Simulation summary

r2SCAN predicts that Y3ScRu8 [R3m] has a bulk modulus of 172 GPa.

r2SCAN predicts that Cu13CrSi3S16 [P-43n] has a bulk modulus of 90 GPa.

r2SCAN gives Mn2InC [P63/mmc] a bulk modulus of 136 GPa.

r2SCAN gives Nb2CrCo3 [R-3m] a bulk modulus of 180 GPa.

r2SCAN predicts that Cu4AuGa [Pmmn] has a bulk modulus of 152 GPa.

r2SCAN predicts that Ca2GeS3 [Immm] has a bulk modulus of 63 GPa.

r2SCAN gives Nd3MnGaS7 [P6_3] a bulk modulus of 61 GPa.

r2SCAN predicts that ScCo2Sb [Fm-3m] has a bulk modulus of 147 GPa.

r2SCAN gives La12AlSi5 [Immm] a bulk modulus of 43 GPa.

r2SCAN+rVV10 predicts that C13H8Cl2O [C2/c] has a bulk modulus of 13 GPa.

r2SCAN gives Dy2FeGa8 [P4/mmm] a bulk modulus of 80 GPa.

r2SCAN gives CuCrGeS4 [Imma] a bulk modulus of 95 GPa.

r2SCAN gives Ca2MgZn [Cmcm] a bulk modulus of 31 GPa.

r2SCAN predicts that BaAg2GeS4 [I222] has a bulk modulus of 42 GPa.

r2SCAN gives TbAl2Ge2 [P-3m1] a bulk modulus of 79 GPa.

r2SCAN predicts that La2GaGe [Amm2] has a bulk modulus of 59 GPa.